First-principles data

Crystal; Symmetry; Theory; Result
YAgAl; C2/m; r²SCAN; "width of the photon-energy range with hyperbolic dispersion 0.00 eV; average imaginary part of the interband relative permittivity (800–2500 nm) 37"
Rb3CmO4; P2/c; r²SCAN; "size of the spin moment μ_S per curium atom with spin-orbit interaction included 4.80 μ_B; abs(m_spin) on O (SOC) 0.15 μ_B; total spin magnetization with SOC 4.84 μB per formula unit"
La3Ir4Si4; Immm; r²SCAN; "first-neighbor distance r(Si–Si) 2.41 Å; Ir–Si nearest-neighbor distance 2.43 Å; La–Ir nearest-neighbor distance 3.14 Å; La–Si nearest-neighbor distance 3.16 Å"
Na3ScU2Te6; C2/m; r²SCAN+rVV10; "⟨V_Bader⟩(Na) 10.1 Å3; ⟨V_Bader⟩(Sc) 12.4 Å3; ⟨V_Bader⟩(U) 24.2 Å3; ⟨V_Bader⟩(Te) 47.7 Å3"
Ca2MgIr2Sn3; Cm; r²SCAN; "occupation n_5d per Ir atom 8.4; mean energy of the filled iridium 5d states measured from the Fermi level -2.44 eV; occupation n_5s per Sn atom 1.5; mean energy of the filled tin 5s states measured from the Fermi level -7.70 eV; occupation n_5p per Sn atom 3.1; mean energy of the filled tin 5p states measured from the Fermi level -3.10 eV"
Rb3RuH7; Fmm2; r²SCAN shifted to the HSE06 gap; "direct absorption onset at α = 1 μm⁻¹ 4.43 eV; calculated offset of the absorption onset above the band gap 0.45 eV; direct absorption onset at α = 10 μm⁻¹ 5.43 eV; direct optical absorption coefficient α at λ = 589 nm 0.00 per μm; maximum theoretical PV efficiency for a 0.5-micrometer-thick absorber (direct absorption only) 0.0 %"
Na2Mg2(C2O4)3·2H2O; P21/c; r²SCAN+rVV10; "average Na Bader charge 0.90 e; average Mg Bader charge 1.77 e; average H Bader charge 0.65 e; average C Bader charge 1.75 e; average O Bader charge -1.32 e"
ZnFeP2O7; P-1; r²SCAN+U; "formation energy relative to the convex hull 20 meV atom⁻¹; crystallographic density D_x 3.85 g/cm^3"